Calculated properties

compound; space group; system; theory; G0W0-corrected r2SCAN minimum direct band gap [eV]; direct QP gap minus fundamental QP gap (G_0W_0 from r2SCAN) [eV]
TiSnO4; Cmmm; start: r²SCAN; G₀W₀@r2SCAN; 3.67; 0.00